DFT results

With MACE-MPA-0+D3(BJ) (machine-learned potential), we obtain for rhombohedral Al₂O₆PbSn [R3] a formation energy from the elements of -2.30 eV atom⁻¹.
With MACE-MPA-0 (machine-learned potential), we obtain for tetragonal O₆Pb₂SnTi [I4mm] a formation energy from the elements of -2.01 eV atom⁻¹.